HSE06 gives ZrNbN2 (space group No. 123) (+1.12% shear strain between [110] and [001]) a theoretical VBM–CBM gap of 0.00 eV.
HISS predicts that NdOF (space group P4/nmm) has a theoretical VBM–CBM gap of 4.41 eV.
r²SCAN predicts that InAl2PAs2 (space group No. 44) (at 1 GPa) has a lattice parameter a of 4.050 Å, a b of 12.10 Å, a c-axis lattice parameter of 5.726 Å, a density of 4.138 g cm⁻³, a mean NN distance of 2.415 Å and a shortest Al nearest-neighbour distance of 2.353 Å.
HSE06 gives Y2Zn2NiPtGe4 (space group No. 21) a DOS within ~0.4 eV of E_F of 0.179 states/eV per atom, a highest zone-center phonon frequency of the computed cell of 284.8 cm⁻¹ and a mixing enthalpy with respect to I-4m2 YZnNiGe2 and I-4m2 YZnPtGe2 of -5.387 meV/atom.
GW (G₀W₀@r2SCAN) predicts that ordered Zn0.2Cd0.8S0.2Se0.8 (space group No. 44) (+1.5% shear strain between [100] and [010]) has a theoretical lowest direct bandgap of 1.625 eV.
r²SCAN predicts that Zn2OS (space group No. 122) has a lattice parameter a of 4.962 Å, a c-axis lattice parameter of 9.923 Å, a density of 4.862 g cm⁻³, a mean NN distance of 2.082 Å, a shortest S nearest-neighbour distance of 2.316 Å and a longest center-to-vertex distance in the S coordination polyhedron of 2.316 Å.
r²SCAN gives Ce2N2Se (space group P-3m1) (-3% biaxial strain in the (0001) plane) a theoretical VBM–CBM gap of 0.98 eV.
PET-MAD-S 1.6+D3(BJ) (machine-learned potential) gives KBaHgSb (space group No. 216) a lowest optical phonon frequency at Γ (imaginary shown as negative) of 44.23 cm⁻¹.
PBEsol gives BaPdSe (space group No. 63) a theoretical VBM–CBM gap of 0.00 eV.
r²SCAN gives Sr2MnSeO6 (space group No. 87) (remark: not the ground state) a lattice parameter a of 5.498 Å, a c-axis lattice parameter of 7.806 Å, a density of 5.703 g cm⁻³, a mean NN distance of 2.075 Å and an average distance from Sr to its 12 nearest neighbors of 2.754 Å.
PBEsol gives In4BSb5 (space group No. 44) (remark: without LO-TO splitting) a highest-frequency Γ mode without LO–TO splitting of 524 cm⁻¹.
r²SCAN predicts that CsRb2BiF6 (space group No. 146) (+1% biaxial strain in the (0001) plane) has a low-frequency dielectric constant of 6.6.
PET-MAD-S 1.6+D3(BJ) (machine-learned potential) gives Sr3Al2O6 (space group I4/mmm) (remark: without LO-TO splitting) a highest-frequency Γ mode without LO–TO splitting of 726 cm⁻¹.
rMS-RPBEl predicts that LiCd2InSe2S2 (space group No. 42) has a theoretical VBM–CBM gap of 1.67 eV.
r²SCAN predicts that AuPd4In (space group No. 156) has a theoretical VBM–CBM gap of 0.00 eV.
r2SCAN+D3(BJ)+SOC predicts that Li2Ga2SeTe3 (space group C2) has a theoretical VBM–CBM gap of 2.01 eV.